DFT results

formula & symmetry & case & theory & remark & result & lab value \\
\hline
La2NiSnO6 & P21/c & (010) surface, 5.8 Å film & GGA-PBE & - & specific surface energy 0.93 J m-2 & - \\
CoNiAl$_2$(100) surface & #139 & film 4.1 angstroms in thickness & GGA-PBE & - & average nearest-neighbor distance 2.470 Å; separation of the film's two opposite outermost atomic planes 2.185 Å; minimum nearest-neighbour distance 2.448 Å & - \\
MoSeTe & - & 2D sheet & rSCAN & - & calculated band gap 1.33 eV & - \\
TaNb$_2$Ru$_9$(0001) surface & #164 & film 13.3 angstroms in thickness & GGA-PBEsol & - & average DOS within approximately ±0.2 eV of the Fermi level 1.030 states/eV per atom & - \\
CO2 & P3121 & - & PBE+D3(BJ) & doubtful: it includes the strain energy of another functional's geometry & formation energy per atom -0.79 eV per atom & - \\
TiTa(010) surface & #65 & film 13.7 angstroms in thickness & RPBE & - & workfunction 3.96 eV & - \\
face-centered cubic nickel(111) surface & - & film 17.8 angstroms in thickness & GGA-PBE & doubtful: it includes the strain energy of another functional's geometry & specific surface energy 1.89 J m-2 & Ni (Fm-3m): mean surface energy 2.28 J/m² \\
In & Im-3m & - & GGA-PBEsol & - & average DOS within approximately ±0.2 eV of the Fermi level 0.476 states/eV per atom; average electron speed at the Fermi level 14.46 10⁵ m/s & - \\
W$_2$Te$_3$S & #8 & - & r²SCAN & - & electron band mass 0.63 m0 & - \\
Ge2N2O & Cmc21 & (010) surface, 8.7 Å film & GGA-PBE & doubtful: it includes the strain energy of another functional's geometry & specific surface energy 1.44 J m-2 & - \\
Re (rhenium) & #194 & (0001) face, film 15.7 angstroms in thickness & WC & - & workfunction 5.17 eV & Re (hcp, P63/mmc): work function 5.5 eV ((0001) face, highest reported value) \\
Ba$_3$Sc$_2$S$_6$ & #69 & - & GGA-PBE & - & calculated largest E$_g$ near the Fermi energy 1.068 eV; calculated occupied-unoccupied gap 1.068 eV & - \\